At the PBEsol level, InAl3BN5 (R3m) shows an average volume per atom of 10.5 Å^3/atom.
According to MS1, LuSiO (R-3m) has an energy at which optical absorption first reaches 10 per micrometre of 2.231 eV, a reflectance (589 nm) of 33.94 %, a refractive index n (λ = 589 nm) of 3.767, an imaginary refractive index (589 nm) of 0.290, a refractive index n (λ = 193 nm) of 1.667 and an imaginary refractive index (193 nm) of 2.087.